Computed values

formula  symmetry  system  functional  remark  result
WP  -  (100) film, about 9 Å thick  DFT-PBE  -  average DOS within approximately ±0.2 eV of the Fermi level 0.563 states/eV per atom
Sc5InN6  C2/m  Si dopant on a N site (Si(N)) (next to 1 In and 5 Sc), 1 of 12 replaced  PET-OMAD-S (machine-learned potential)  -  substitution energy E_sub 6.40 eV
HgGeSb2  R3m  Si dopant on a Sb site (Si(Sb)) (next to 3 Ge and 1 Hg), 12.5% Si substitution  DFT-PBEsol  -  lattice parameter a 4.333 Å; cell parameter along the c axis 22.14 Å; average bond length at the dopant site (4 nearest neighbors) 2.504 Å; per-atom volume change ΔV/V_0 -5.204 %
2H-NbSe2  -  -  r²SCAN+D3(BJ)  doubtful  average DOS within approximately ±0.4 eV of the Fermi level 0.695 states/eV per atom
NbRu3Al2  Cmmm  neutral B interstitial, 24-atom cell, from the pure elements  DFT-PBEsol  -  defect formation enthalpy ΔH_f 1.36 eV
Li4Mg3Cd  R-3m  neutral Li vacancy (next to 1 Cd, 6 Li and 7 Mg), 32-atom cell, from the pure elements  PET-MAD-S 1.6 (machine-learned potential)  -  defect formation enthalpy ΔH_f 0.80 eV
RuCuAl  F-43m  -  PET-OMAD-S (machine-learned potential)  -  V/N 14.7 Å3/atom
TiTaNbAl9  Fmm2  Zn dopant on an Al site (Zn(Al)) (next to 8 Al, 1 Nb, 1 Ta and 2 Ti), 1 of 27 replaced  DFT-PBE  -  average DOS within approximately ±0.4 eV of the Fermi level 0.299 states/eV per atom